First-principles data

compound; case; functional; remark; bond length C-H [Å]; bond length C-Si [Å]; height above the adsorbate-free surface's top heavy atom [Å]
amorphous SiO2 surface at a coverage of 4.1 OH per nm²; "C atom (in a molecule with no bond to the surface; bonded to 3 H and Si; one of 3 alike) of intact adsorbed SiMe3F, coverage 0.69 × 10¹⁴ cm⁻²"; r2SCAN+rVV10; "one small patch, and a learned potential made the glass; the surface is metastable, as it has a lower form"; 1.09; 1.85; -0.6